Calculated properties

rev-vdW-DF2 run on adsorbed AlH(CH3)2Cl on Al/Ru-terminated RuAl(110) (remark: some starts fell apart, so it may be short-lived) finished: smallest bond length between H of the adsorbate and Al of the surface = 1.84 Å, maximum Al-C bond length within the adsorbate = 2.02 Å, Al–Cl bond distance in the adsorbate = 2.66 Å, Al–H bond distance in the adsorbate = 2.01 Å